{"formula": "α-Al2O3", "sg": "R-3c", "case": "Sn on Al's site, charge +1", "xc": "r²SCAN", "average partial charge from Bader analysis of 3 oxygen atoms 2.0 Å away from the defect center [e]": -1.53, "average partial charge from Bader analysis of 3 oxygen atoms 2.1 Å away from the defect center [e]": -1.57, "Bader charge of one Al atom 2.8 Å from the defect center [e]": 2.51, "average partial charge from Bader analysis of 3 aluminum atoms 2.9 Å away from the defect center [e]": 2.51, "average partial charge from Bader analysis of 3 oxygen atoms 3.2 Å away from the defect center [e]": -1.67, "average partial charge from Bader analysis of 2 aluminum atoms 3.3 Å away from the defect center [e]": 2.51}
{"formula": "α-cristobalite SiO2(101) with 4.9 single silanols per nm²", "case": "O atom (in C2H7HfO3Zn; bonded to H, Hf and Zn) of the adsorbed product of the step Hf-O-H* + ZnEt2 → Hf-O-ZnEt* + C2H6 (earlier: HfCl4 binds at O-H and loses Cl as HCl, then H2O replaces the grafted group's Cl with OH, releasing HCl (three times)), coverage 0.61 per nm²", "xc": "r2SCAN on r2SCAN+rVV10 geometries", "remark": "the product may have lower forms", "Bader charge on O in the ground state [e]": -1.31, "Bader atomic charge q(O) in the core-hole final state, hole charge counted [e]": -0.79, "increase in the adsorbate's Bader electron population with the core hole (an overestimate of the charge transfer)": 0.16}
{"formula": "adsorbate-free Mo (110) facet", "case": "O atom (in C8H10O2Ru; bonded to C, and to Mo of the surface) of reacted tricarbonyl(2,3-dimethylbutadiene)ruthenium (split into C8H10O2Ru (on Mo) and CO (on Mo)), coverage = 0.89/nm2", "xc": "r2SCAN on r2SCAN+rVV10 geometries", "remark": "other products may be lower", "Bader charge on O in the ground state [e]": -1.16, "Bader atomic charge q(O) in the core-hole final state, hole charge counted [e]": -0.77, "increase in the adsorbate's Bader electron population with the core hole (an overestimate of the charge transfer)": 0.86}
{"formula": "monoclinic HfO2", "sg": "P21/c", "case": "Sn on Hf's site next to interstitial N, charge -3, on the O site with 3 Hf at 2.04 to 2.14 Å", "xc": "r²SCAN", "average partial charge from Bader analysis of 2 oxygen atoms 3.7 Å away from the defect center [e]": -1.35, "Bader charge of one Hf atom 3.8 Å from the defect center [e]": 2.64, "Bader charge of one O atom 4.1 Å from the defect center [e]": -1.35, "Bader charge of one O atom 5.9 Å from the defect center [e]": -1.35}